Simulation summary

Formula & Space group & Case & Method & Remark & Result \\
\hline
P at the Σ7 (21-30)[0001] symmetric tilt grain boundary in hcp Ru & - & substituting for Ru, 1.64 solute atoms per nm² & PBEsol + Landauer transport & the same calculation in r2SCAN missed its lab check on pure metals' clean boundaries; the solute changed the boundary's structure; may not be converged & increase in resistance-area product over the clean boundary 0.119 fΩ m²; resistance-area product 0.698 fΩ m²; 1 − T̄ (T̄ = mean electron transmission probability) 50.5 %; Landauer G/A 0.7228 ×10¹⁵ S/m² \\
CHCCH* → CHCC* + H* on Mo(111) & - & - & RPBE//rev-vdW-DF2 & - & energy barrier for the surface reaction from the adsorbed initial state 0.72 eV \\
one O atom filling a single Al vacancy 2.1 Å beneath the Al/Ru-terminated (110) facet of RuAl & - & O relaxes off the site & BEEF-vdW on rescaled rev-vdW-DF2 geometries & the same calculation in rev-vdW-DF2 missed its lab check on pure metals & reaction energy for substituting O for Al, consuming H2O(g) and releasing H2(g) and Al(s) 4.67 eV; E_seg (vs. equivalent site 4.2 Å deep, negative when this site is preferred) -0.08 eV \\
layered hexagonal AlN doped with 33.3 cat% In, held flat & - & clamped to the wurtzite phase's (0001) plane at +1% biaxial strain, one quasi-random Al32In16N48 cell & r²SCAN+rVV10 & - & unit-cell volume per cation site 22.38 Å3; c/a 1.473; mean of the two in-plane normal stresses (positive in tension) -19.3 GPa \\
free-standing ZrO2 slab (parent phase: polar orthorhombic Pca21, orientation: (111), cation layers: 10) & - & polar axis c, with 1 × (F⁻ added on the positive face and O replaced by F on the negative face) per 46 Å² cell & r²SCAN+rVV10 & not checked against measurements & mean bond length of oxygen with 4 cation neighbours on the negatively polarised face 2.19 Å; average Bader charge of 4-fold cation-coordinated oxygen at the negatively polarized surface -1.34 e \\
the reactant complex of the gas-phase oxidative addition Ir(Me-amd)(CO)2 + HCl → IrH(Me-amd)Cl(CO)2 & - & singlet; Me-amd: N,N'-dimethylacetamidinate & ωB97M-V//ωB97X-D3(BJ) & not checked against measurements & enthalpy relative to the separated reactants at 298 K -30.3 kJ mol⁻¹ \\
initially bare bixbyite In2O3(111), after adsorbing 2.3 H per nm² & - & 1.78 nm² cell & r²SCAN+rVV10 & electrons probably enter the slab's conduction band, so it's sensitive to the cell and method; from a provisional projection & avg. ICOHP (In–O back bonds, intact), before modification, surface In binding 1 added H -3.87 eV; mean ICOHP per intact In–O back bond in the modified surface, surface In carrying 1 added H -2.93 eV \\
the gas-phase ion-pair formation e⁻ + WFCl3 → WCl3⁺ + F⁻ + e⁻ & - & - & ωB97M-V//ωB97X-D3(BJ) & not checked against measurements; a ground state's spin is unsure & thermodynamic threshold (T = 0 K) 10.05 eV \\
bare TiN(100) & - & reaction [C5H7O2]* + Mo(PhEt)2 → [C5H7O2]Mo(PhEt)* + PhEt (Mo(PhEt)2 = bis(ethylbenzene)molybdenum) at a full inhibitor layer of acetylacetone (enol) (bound by Hacac → C5H7O2* + ½ H2; 3.4 per nm²), less one molecule per cell,, 1.78 nm² cell, gas at 10 Pa & transition-state theory on rev-vdW-DF2//r²SCAN+rVV10 & not checked against measurements; from a constrained structure, not a true saddle; its electronic state is in doubt; with estimated vibrations & log10 of the net rate per site in s⁻¹ at 150 °C, for this reaction in the absence of competing ones -31.8; log10 of the net rate per site in s⁻¹ at 250 °C, for this reaction in the absence of competing ones -26.0; log10 of the net rate per site in s⁻¹ at 350 °C, for this reaction in the absence of competing ones -22.1 \\
low-cristobalite SiO2(101) with 4.9 single silanol groups per square nanometre & - & reaction O-Hf(NEtMe)3* → O-Hf(NEtMe)(NMeCHMe)* + HNEtMe (hydrogen transfer between ligands; following O-H* + Hf(NEtMe)4 → O-Hf(NEtMe)3* + HNEtMe; the grafted Hf is bonded to one O and one OH of the surface), 1.63 nm² cell & r²SCAN+rVV10 & not checked against measurements; other bonds change too & reverse activation barrier measured from the adsorbed final state 0.79 eV; Ea,overall incl. desorption (largest energy increase from any state to a later one) 1.92 eV \\
antipolar orthorhombic Pbca HfO2 with a beryllium cation fraction of 9.38% and a compensating oxygen-vacancy concentration of 4.69% of O sites & - & stress-free, one quasi-random Hf29Be3O61 cell & r²SCAN+rVV10 & not checked against measurements & minimum pseudocubic lattice parameter 4.995 Å; bpc (apc ≤ bpc ≤ cpc) 5.061 Å; maximum pseudocubic lattice parameter 5.190 Å \\
gas-phase ion-pair formation e⁻ + TaCl(OEt) → Ta(OEt)⁺ + Cl⁻ + e⁻ & - & - & r²SCAN-D4//ωB97X-D3(BJ) & not checked against measurements; a ground state's spin is unsure & thermodynamic threshold (T = 0 K) 8.26 eV \\
precursor complex for gas-phase conversion of MoOF4 and C6H5OH into MoO(OC6H5)F3 and HF & - & singlet; second reactant: a molecular model of a phenolic hydroxyl; surface modeled: an oxidised carbon mask, or a resist & ωB97X-D3(BJ) & - & hydrogen–fluorine distance for the bond that the reaction forms 2.45 Å; H-F Mayer bond order (bond formed by the reaction) 0.00 \\
InGaZnO4 & P2/m & W on In's site next to a vacancy of In, Ga and Zn ordered in rows, charge 0, on the In site with 6 O at 2.15 to 2.21 Å and the In site with 6 O at 2.17 to 2.23 Å, atom: In with 6 O at 2.06 to 2.43 Å, 3.3 Å from the defect & r²SCAN ΔSCF & such values missed their lab check, which had only other elements & In 3d XPS chemical shift vs. the equivalent site in the defect-free crystal 0.40 eV; In 3d XPS chemical shift vs. the mean of all indium sites in the defect-free crystal 0.42 eV; In 3d initial-state CLS vs. the equivalent site in defect-free bulk 0.44 eV; final-state relaxation contribution to the In 3d BE shift from the perfect-lattice value at the same site -0.04 eV \\
a free-standing (0001) film of 10 cation layers cut from wurtzite (P63mc) AlN & - & 2×2 cell, with 3 × (F⁻ added on the positive face and H⁺ added on the negative face) per 33 Å² cell & one-shot HSE06 on r²SCAN+rVV10 orbitals and geometries & this method missed its lab check; sensitive to the arrangement of H; the k-mesh can miss a band edge & ionisation energy I from bulk Ev at the surface with positive bound charge 10.77 eV; ionisation energy I from bulk Ev at the surface with negative bound charge 4.25 eV \\
initially clean Cu(111) after adsorption of 9.1 I atoms per nm² & - & 0.66 nm² cell & r²SCAN+rVV10 & a rebuilt layer, which a real surface needn't reach; from a provisional projection & average ICOHP of the I-Cu bonds for added I coordinated to 3 Cu -1.30 eV; ⟨ICOBI⟩(I–Cu), added I, CN_Cu = 3 0.22 \\
gas-phase dissociative electron attachment e⁻ + SiCl3(acac) → SiCl3 + acac⁻ & - & acac: acetylacetonato & r²SCAN-D4//ωB97X-D3(BJ) & not checked against measurements & thermodynamic threshold (T = 0 K) 1.22 eV \\
amorphous 2:1:2 indium-gallium-zinc oxide & - & O atom (bonded to 2 In, 1 Ga and 1 Zn; 3.04 Å from the defect) at an O vacancy (charge 0; the missing O was bonded to 3 In and 1 Ga; nearest metals Ga at 1.6 Å, In at 1.9 Å, In at 2.4 Å, In at 2.4 Å and Ga at 3.5 Å) & r2SCAN meta-GGA & such values missed their lab check; a learned potential made the glass & ¹⁷O quadrupole coupling constant (C_Q) 2.91 MHz; asymmetry parameter of the nuclear quadrupole interaction 0.41 \\
the reaction NH3* → NH2* + H* on Al-terminated γ-TiAl(110) & - & - & harmonic transition-state theory on rev-vdW-DF2 & this method missed its lab check on barriers & log10 k_fwd (s⁻¹) at 200 °C 4.5; log10 k_fwd (s⁻¹) at 300 °C 5.8; log10 k_fwd (s⁻¹) at 400 °C 6.7; log10 of the reverse rate constant in s⁻¹ at 300 °C, per site at unit coverages -0.1; log10 of the fraction of gas-phase collisions with the surface that lead to reaction at 300 °C -2.3 \\
gas-phase dissociation Hf(NEtMe)4⁺ → Hf(NEtMe)3⁺ (rearranged) + NEtMe & - & - & ωB97M-V//ωB97X-D3(BJ) & not checked against measurements & dissociation energy at 0 K 2.12 eV \\
zirconium-doped SnO2 (P42/mnm) with [Zr_Sn] = 8.6×10²⁰ cm⁻³ (3.12% of that sublattice) & - & periodic array of neutral dopants, at the undoped r2SCAN lattice, no spin-orbit coupling & HSE06 on r²SCAN geometries & not checked against measurements & free carriers per dopant in the host bands 0.00; computed undoped host band gap 2.827 eV; computed HOMO–LUMO gap of the doped supercell over the sampled k-points 2.963 eV \\
beta-Si3N4 & P63/m & B on Si's site next to P on Si's site, charge 0, C1 symmetry, atom: the defect's B, with 4 N as neighbours & r2SCAN meta-GGA & - & highest single-atom vibrational wavenumber with all other atoms frozen 735 cm^-1; Einstein-oscillator wavenumber ν̃_E for one atom vibrating along its second-stiffest axis in an otherwise rigid lattice 728 cm^-1; Einstein wavenumber along the softest principal axis (all other atoms fixed) 577 cm^-1 \\
amorphous 3:2:1 indium-gallium-zinc oxide & - & O atom (bonded to 2 In and 1 Ga; 1.76 Å from the defect) at interstitial H (charge -1; as a hydroxyl; nearest metals In at 2.6 Å, In at 2.7 Å, In at 2.9 Å, In at 2.9 Å and Ga at 3.2 Å) & LAK on r²SCAN geometries & such values missed their lab check; a learned potential made the glass; it may ionize in a larger cell; metals trap two of the electrons, and in HSE06 such forms are almost never as stable as charge +1 & ¹⁷O quadrupole coupling constant (C_Q) 4.59 MHz \\
antiparallel bilayer of ZrS2 on H-MoTe2 sliding from AbA BaC to AbA CbA stacking & - & sites lettered from the bottom, anions in capitals, strained to a common lattice & optB86b-vdW & not checked against measurements; rough, as the gap is nearly or fully closed; sensitive to the choice of valence shells & interlayer binding energy (in AbA CbA stacking) 25.29 meV/Å²; sliding barrier (out of AbA CbA stacking) 28.96 meV per unit cell; sliding barrier per area (out of AbA CbA stacking) 2.608 meV/Å²; E_barrier for sliding from AbA BaC 7.55 meV per unit cell; peak interlayer shear stress (out of AbA CbA stacking) 552 MPa \\
Si–Ge bond cleavage in Si(GeH3)(OH)2-GeH3 (a cluster model of SiGe) by F⁻ in aqueous solution & - & 3 further explicit waters, etchant at 1 mol/L, associative path & ωB97M-V/SMD//B3LYP-D4 & this method missed its lab check & electronic energy of the entrance-channel complex relative to the separated-reactant asymptote -58.6 kJ mol⁻¹; TS1 electronic energy relative to the free reactants (Si-F bond forms) -32.0 kJ mol⁻¹; electronic energy of adduct IM1 with respect to the separated reactants -56.4 kJ mol⁻¹; electronic energy of TS2 (Si-Ge bond cleavage) relative to the separated reactants -51.7 kJ mol⁻¹; ΔE_elec of INT2 (bond broken, new group on the center) vs. separated reactants -64.2 kJ mol⁻¹; electronic energy of the third saddle point (H transfer) relative to the separated-reactant limit -44.7 kJ mol⁻¹ \\
gas-phase dissociation WF5(OtBu) → WF4(OtBu) + F & - & - & B2GP-PLYP-D3(BJ)//ωB97X-D3(BJ) & not checked against measurements & 0 K bond dissociation energy 5.13 eV \\
silicon & - & Zn_Si defect, neutral, 2 unpaired electrons, 1e20 defects/cm³ & PBEsol (partly with r²SCAN force constants) + T-matrix and Boltzmann transport & the same calculation in r2SCAN missed its lab check; leaves out scattering by the defect's spin or reorientation; rough, as its electronic state depends on the k-points & thermal conductivity (lattice part, 200 K) 89.8 W/mK; thermal conductivity (lattice part, 400 K) 48.3 W/mK; thermal conductivity (lattice part, 600 K) 34.0 W/mK \\
the aqueous half-reaction [Sb(OH)4(H2O)2]⁺ + 2 H⁺ + 2 e⁻ ⇌ [Sb(OH)2(H2O)2]⁺ + 2 H2O & - & - & r²SCAN-D4/SMD//B3LYP-D4 with no outer waters & the same calculation in ωB97M-V/SMD missed its lab check; the method's mean absolute error on like measurements is 0.26 V & standard reduction potential on the SHE scale 0.72 V \\
gas-phase reaction HfI4 + Si(OSiH3)3 → HfI3 + SiI(OSiH3)3 & - & second reactant: a molecular model of an E′ centre, which is a threefold Si with an unpaired electron; surface modeled: silica & PW6B95-D3(BJ)//ωB97X-D3(BJ) & not checked against measurements; the saddle lies below the separated products; another of the model's groups binds in the highest saddle, which may lie too low; strong spin-orbit coupling is left out & enthalpy of activation at 298 K (doublet pathway, from separated reactants) -31.9 kJ mol⁻¹ \\
polar orthorhombic (Pca21) HfO2 with Zr on 50% of the cation sites & - & stress-free, one quasi-random Hf16Zr16O64 cell, single domain, axis 1 the long one and 3 along the polarization as counted from fluorite & DFT (PBEsol) & not checked against measurements & e33 -1.44 C m⁻²; e31 -1.54 C m⁻²; e32 -1.58 C m⁻²; e15 -0.24 C m⁻²; e24 0.73 C m⁻² \\
Si-centred dangling bond with O₂Si back-bonds near the interface of SiO2 grown on Si(111) & - & 1.4 Å into the amorphous SiO2 from interface 1, total charge 0, reaction: Si• + NH3 → Si-NH2 + H & HSE06 hybrid DFT & one path at one site in one model; the released atom ends up bonded, not free; an end point may not be fully relaxed; more than one step, with one saddle converged; not checked against measurements & ETS relative to neutral DB + NH3(g) 0.38 eV \\
HfO2 & Pca21 & C on O's site, charge +3, spin 1/2, on the O site with 4 Hf at a mean 2.18 Å, about C1 symmetry, nucleus: Hf with 7 O at 2.02 to 2.28 Å, 3.21 Å from the atom with the most spin & HSE06 hybrid DFT & the electron may be partly the host's own & N↑ − N↓ in the atom's Voronoi cell 0.011 electrons; PAW-sphere s spin population of the atom 0.001 electrons; net p-electron spin within the atom's projector augmented-wave sphere 0.001 electrons; d-orbital spin population in the atom's PAW sphere 0.009 electrons \\